Calculated properties

[HSE06 at r2SCAN's lattice] zinc(II) oxide, N interstitial, charge 0, Cs symmetry, local vibrational mode: the 2nd highest of 3, an asymmetric Zn-N-Zn stretch (remark: its lab check passed, but had no case like this): harmonic vibrational frequency = 691 cm⁻¹
[r2SCAN+rVV10] α-cristobalite SiO2(101) with a single-silanol density of 4.9 nm⁻², band of the O-H stretch of weakly hydrogen-bonded OH bonded to Si (the higher in wavenumber of 2 such; one mode per cell) at the reacting site before the step Hf-O-H* + HfCl4 → Hf-O-HfCl3* + HCl (earlier: HfCl4 binds at O-H and loses Cl as HCl, then H2O replaces the grafted group's Cl with OH, releasing HCl (three times)), 1.6 nm² cell (remark: such values missed their lab check in r2SCAN+rVV10): harmonic frequency = 3747 cm⁻¹, vibrational wavenumber in the harmonic approximation with hydrogen exchanged for deuterium = 2729 cm⁻¹
[r2SCAN] silicon, H interstitial next to Pd at a substitutional site, charge +1, Cs symmetry, local vibrational mode: the 2nd highest of 2, mainly a stretch of Si-H (remark: less sure, as it changed much in a smaller cell): harmonic vibrational frequency = 1351 cm⁻¹, harmonic LVM frequency ω after D-for-H substitution at the defect = 975 cm⁻¹, harmonic LVM frequency ω with one ³⁰Si instead of ²⁸Si at a distance of 1.63 Å from the defect H atom = 1349 cm⁻¹
[ωB97X-D3(BJ)] gaseous SnBr3⁺, singlet, cation of: tin tribromide: harmonic frequency ω_1 (of 6 modes, lowest first) = 70 cm⁻¹, harmonic frequency ω_2 (of 6 modes, lowest first) = 72 cm⁻¹, harmonic frequency ω_3 (of 6 modes, lowest first) = 86 cm⁻¹, harmonic frequency ω_4 (of 6 modes, lowest first) = 252 cm⁻¹, harmonic frequency ω_5 (of 6 modes, lowest first) = 347 cm⁻¹, harmonic frequency ω_6 (of 6 modes, lowest first) = 348 cm⁻¹